DFT results

## ordered Sc2AgIn0.5Al0.5 [R-3m]
DFT (r2SCAN) results
incompressibility: 83 GPa

## ZnNbO3F [C2/m]
DFT (r2SCAN) results
Nb quadrupolar coupling magnitude: 38.4 MHz
highest-frequency Nb NQR line: 6.39 MHz
V_zz(F): -7.66 ×10²¹ V/m²
EFG asymmetry parameter η at the F site: 0.05

## BaAuIn2Si [I4mm]
DFT (r2SCAN) results
σ_abs/V for a small spherical nanoparticle in water at λ = 400–700 nm: 13 μm²/μm³
σ_abs/V for a small spherical nanoparticle in water at λ = 700–1350 nm: 6.2 μm²/μm³

## Cs2NiIrO6 [P-3m1]
r2SCAN+U shifted to the HSE06 gap results
refractive index n (λ → ∞): 2.27
optical permittivity ε_opt: 5.15
n(589 nm): 2.62
birefringence in the long-wavelength limit: 0.537
birefringence at 589 nm: 0.775
energy at which direct absorption first reaches 1 per micrometre: 2.23 eV